First-principles data

[HSE06] galena (PbS), (001) surface plane, 8.9 Å thin film: ionization energy = 4.72 eV [experimental value: PbS (Fm-3m): ionisation energy 5 eV (photoemission threshold)]